| compound | symmetry | functional | result |
|---|---|---|---|
| EuCoOS | P6_3mc | DFT (r2SCAN) | net moment 1.00 μB per atom |
| GdZnGe | P6_3/mmc | DFT (r2SCAN) | log moment slope with log volume 0.02; hydrostatic bulk modulus 80.4 GPa |
| C8H12N6O6 | P2_1/c | r2SCAN+rVV10 | calculated band gap 1.11 eV |
| SrZn2AlGe | I4mm | DFT (r2SCAN) | interband ε2 (0.5 eV) 11; interband ε2 (0.75 eV) 29; interband ε2 (1 eV) 15; interband ε2 (1.25 eV) 17; interband ε2 (1.5 eV) 22; interband ε2 (2 eV) 18 |